First-principles data

compound, system, method, remark, result
BPSG oxide with atomic ratios B/Si = 3/14 and P/Si = 2/14 (simulation cell Si₂₈B₆P₄O₇₅), "reaction Si-O + H2 → Si-H + H-O of one molecule with one Si-O bond, local geometry of one site selected for a low transition state: Si–O 1.61 Å, Si–O–Si 149°, 4 O nearest neighbours at the attacked Si, 2 Si at the leaving O", transition-state theory on r2SCAN+rVV10, not checked against measurements; the glass is a bond-switching model; other bonds change too; no tunnelling or back reaction, "log10 of the frequency factor in s⁻¹ at 25 °C, zero-point term included 11.3; log₁₀ of the elementary-step rate constant in s⁻¹ once the molecule has reached the bond, at 400 °C -0.4; log10 of the reaction rate per bond in s⁻¹ at 400 °C, in equilibrium with the gas at 1 bar -7.5; log10 of the frequency factor in s⁻¹ at 400 °C, zero-point term included 11.7; log₁₀ of the elementary-step rate constant in s⁻¹ once the molecule has reached the bond, at 900 °C 4.7; log10 of the reaction rate per bond in s⁻¹ at 900 °C, in equilibrium with the gas at 1 bar -1.6"
O interstitial in amorphous In-Ga-Zn-O (In:Ga:Zn = 1:4:1), "at a site where it rests at charge 0 as a peroxide ion, with O bonded to Ga at 2.06 Å, In at 2.26 Å, Zn at 2.29 Å, and O bonded to Ga at 1.97 Å, In at 2.17 Å", HSE06, "a learned potential made the glass; not checked against measurements, and a related check on crystals missed; a single hole may be bound too weakly; one site in one model", correlation energy U including structural relaxation -1.39 eV
AlCl₃ on clean α-Al₂O₃(11̄02), molecularly adsorbed at 0.82 per nm², rev-vdW-DF2//r2SCAN+rVV10, not checked against measurements, Ead referenced to 0.5 Al₂Cl₆ -2.61 eV
a-InZnO (In:Zn = 1:1), "O atom (bonded to 3 In and 1 Zn at 2.06 to 2.17 Å), melt-quench model no. 1, without defects", LAK on r2SCAN geometries, such values missed their lab check; a learned potential made the glass, ¹⁷O quadrupole coupling C_Q (eQV_zz/h) -2.62 MHz